Calculated properties

Fe2BiSbO8 (space group Immm) was studied in r2SCAN+rVV10 (remark: not the ground state), where its total magnetic moment per atom equals 0.83 μ_B/atom.
LaTe4Y3 (space group #65) was studied in r2SCAN+rVV10, where its average DOS within approximately ±0.4 eV of the Fermi level equals 0.598 states/eV per atom.
AlCo2Cu2 (space group #139) was studied in LDA, where its average DOS within approximately ±0.2 eV of the Fermi level equals 1.124 states/eV per atom, its DOS spin polarization near E_F equals -57.65 % and its maximum atom-resolved spin moment equals 0.539 μ_B.
Within r2SCAN, a Fe-for-Si substitution in Cu2HgSe4Si (space group #31) (site fraction 1/4) is found to have an energy of substitution of 0.61 eV.
Within PBEsol, a neutral Co-on-Ru antisite in CoMnRuSi (space group #216) (calculated in a cell of 32 atoms) is found to have an average DOS within approximately ±0.4 eV of the Fermi level of 0.543 states/eV per atom, a DOS spin polarization near E_F of 83.87 %, a net μ_spin per cell of 33.01 μ_B and a maximum atom-resolved spin moment of 2.963 μ_B.
Within HSE06, Se substituting for O (1-fold site) in α-V2O5 (space group Pmmn) (1 in 20) is found to have a calculated maximum gap around the Fermi energy of 2.004 eV and a calculated HOMO-LUMO gap of 2.004 eV. In experiments on undoped V2O5 (Pmmn), the band gap is 2.1 eV.
A neutral missing Ti atom in Nb3TaTi (space group #2) (calculated in a cell of 30 atoms) was studied in r2SCAN, where its average outward displacement of the defect's nearest neighbors equals -0.010 angstrom and its largest host-atom relaxation distance equals 0.161 angstrom.
Within HSE06, a neutral Bi vacancy in Rh2AsBi (space group P21/c) (32-atom cell) is found to have an average DOS within approximately ±0.4 eV of the Fermi level of 0.393 states/eV per atom.
A Te-for-Br substitution (site 3 of 3) in Br3ClH2Sc2 (space group #156) (site fraction 1/12) was studied in r2SCAN+D3(BJ), where its net μ_spin per cell equals 1 μ_B and its maximum atom-resolved spin moment equals 0.510 μ_B.
Within PET-OMAD-S (machine-learned potential), the (110) surface of LaYRhCu (space group F-43m) (4.9 Å film) is found to have a surface energy γ of 0.74 J/m².
Within LDA, the neutral Ca self-interstitial in portlandite CaH2O2 (45-atom supercell, referenced to the pure elements) is found to have a defect formation energy of 1.63 eV.
A neutral missing Mg atom in ordered Ba0.5Sr0.5Mg2 (space group #216) (24-atom supercell, referenced to the pure elements) was studied in PBEsol, where its defect formation energy equals 1.00 eV.